First-principles data

RhCoSi<sub>4</sub> (space group P4/mmm) was studied in PET-OMAD-S (machine-learned potential), where its elastic Debye temperature θ<sub>D</sub> equals 446.6 K.

Within PBEsol, ZrNb2 (space group Cmcm) is found to have an elastic Debye temperature θ<sub>D</sub> of 188.4 K.

Within PBEsol, Li2PbBr4 (space group C2/m) is found to have an elastic Debye temperature θ<sub>D</sub> of 105.4 K.

Zn<sub>6</sub>MgSe<sub>7</sub> (space group R3m) was studied in PBEsol, where its elastic Debye temperature θ<sub>D</sub> equals 264.9 K.

Within PBEsol, TiSi<sub>3</sub>O<sub>8</sub> (space group Pmmm) is found to have an elastic Debye temperature θ<sub>D</sub> of 1024 K.

Within MACE-MPA-0 (machine-learned potential), WPb<sub>3</sub>O<sub>6</sub> (space group C2/m) is found to have an elastic Debye temperature θ<sub>D</sub> of 226.8 K.

Ba<sub>3</sub>Se<sub>2</sub>Te (space group P-3m1) was studied in r2SCAN, where its elastic Debye temperature θ<sub>D</sub> equals 200.9 K.

Ni<sub>2</sub>PtTi (space group P4/mmm) was studied in SOGGA, where its elastic Debye temperature θ<sub>D</sub> equals 461.6 K.

Within HSE06, SnIn<sub>2</sub>GeTe<sub>4</sub> (space group P2/m) is found to have an elastic Debye temperature θ<sub>D</sub> of 182.3 K.

CuHf<sub>2</sub>Ge (space group P4/mmm) was studied in PBEsol, where its elastic Debye temperature θ<sub>D</sub> equals 241.7 K.

Within PET-OMat-S (machine-learned potential), Ga<sub>3</sub>In<sub>2</sub>AsSb<sub>4</sub> (space group Imm2) is found to have an elastic Debye temperature θ<sub>D</sub> of 220.8 K.

HfAg<sub>2</sub>LiNaS<sub>4</sub> (space group P-42m) was studied in vdW-DF3-opt1, where its elastic Debye temperature θ<sub>D</sub> equals 166.0 K.

cobalt monotelluride (space group P6<sub>3</sub>/mmc) was studied in PBEsol, where its elastic Debye temperature θ<sub>D</sub> equals 328.8 K.

InB<sub>3</sub>Sb<sub>2</sub>As<sub>2</sub> (space group R3m) was studied in PBEsol, where its elastic Debye temperature θ<sub>D</sub> equals 331.4 K.

Sn<sub>8</sub>PtCu (space group C222) was studied in PET-MAD-S 1.6 (machine-learned potential), where its elastic Debye temperature θ<sub>D</sub> equals 179.5 K.

Within PBEsol, Bi<sub>3</sub>O<sub>4</sub>Br (space group P4/mmm) is found to have an elastic Debye temperature θ<sub>D</sub> of 250.4 K.

Within HSE12s, PtTa<sub>5</sub> (space group Cmmm) is found to have an elastic Debye temperature θ<sub>D</sub> of 257.8 K.

Pb2Sn2SeSTe2 (space group Pm) was studied in PBEsol, where its elastic Debye temperature θ<sub>D</sub> equals 208.4 K.

Y<sub>2</sub>TeH<sub>4</sub> (space group R-3m) was studied in HSEsol, where its elastic Debye temperature θ<sub>D</sub> equals 463.2 K.

Within PBEsol, AuYSTe (space group R-3m) is found to have an elastic Debye temperature θ<sub>D</sub> of 155.3 K.

Within rigid-ion Morse (force field), TiSc<sub>2</sub>GeO<sub>7</sub> (space group Cm) is found to have an elastic Debye temperature θ<sub>D</sub> of 575.6 K.

Within SG4, YLiTe<sub>2</sub> (space group P-3m1) is found to have an elastic Debye temperature θ<sub>D</sub> of 239.9 K.

Within PBEsol, Nb4PdAg (space group Cmmm) is found to have an elastic Debye temperature θ<sub>D</sub> of 351.3 K.

SnNbHf<sub>2</sub> (space group P4/mmm) was studied in HSE06, where its elastic Debye temperature θ<sub>D</sub> equals 276.2 K.